Simulation summary

We ran ωB97X-D3(BJ) on the exchange reaction RuH3Cl(g) + SiH4(g) → RuH4(g) + SiH3Cl(g) and found that its newly formed Ru–H bond distance in product 1 is 1.55 Å, its Mayer bond order (MBO) of the newly formed Ru–H bond in the first product is 0.96, its charge on Ru in the first product from Hirshfeld population analysis is 0.28 e, its length of the newly formed Si–Cl bond in the second product is 2.05 Å, its Mayer bond index for the Si-Cl bond formed in the second product is 1.13 and its Hirshfeld charge at the Si center of the second product is 0.34 e.